Compound & Symmetry & System & Theory & Remark & Result \\
\hline
Pd8Cu3 & C2/m & - & r²SCAN & metallic, and in good metals electrons carry most of the heat & Pugh ratio (K/G) 3.54; compressional wave velocity 4.68 km/s; S-wave velocity VS 2.12 km/s; mean sound velocity vm 2.39 km/s; T_Debye 295 K; κ_min 0.85 W/m·K \\
Zn₆RhMg₂ & P-3m1 & - & r²SCAN & - & CIE L* 85; a* value 4; CIELAB b* 1; C* 4 \\
OsC₄O₄Cl₂ (osmium tetracarbonyl dichloride) & C2/c & Mössbauer signal from 189Os nuclei & r2SCAN+rVV10 & - & δ(Os) relative to the ¹⁸⁹Ir source -0.03 mm/s \\
GaZnCa₄ & P4/mmm & - & r²SCAN & - & bandwidth of hyperbolic dispersion 0.00 eV; mean imaginary part of the interband dielectric function from 800 to 2500 nm 31 \\
CuAsTeO₆ & P-31c & - & r2SCAN+U & - & modulus of the oxygen nuclear quadrupole coupling e²Qq/h 8.00 MHz; highest O NQR frequency 2.22 MHz \\
AcSr₂SbO₆ & P2₁/c & - & r²SCAN & - & per-atom electron population of the occupied Sb(5p) states 1.1; mean energy of the filled antimony 5p states measured from the valence band edge -3.84 eV; per-atom electron population of the occupied O(2p) states 5.1; mean energy of the filled oxygen 2p states measured from the valence band edge -1.63 eV \\
NaCuSbTe3 & P21/m & - & r2SCAN+rVV10 & - & occupied Te 5s band center relative to the Fermi level -10.90 eV; per-atom electron population of the occupied Te(5p) states 4.5; occupied Te 5p band center relative to the Fermi level -2.36 eV \\
PdCaSi & Imm2 & - & r²SCAN & - & free-carrier plasma energy without interband screening 4.09 eV; minimum principal-axis bare plasma energy ħω_p,min 2.75 eV; lowest-energy plasmon 14.39 eV; solar absorptance of an opaque sample 47 %; T_lum (film thickness 10 nm) 27 %; bandwidth of hyperbolic dispersion 0.51 eV \\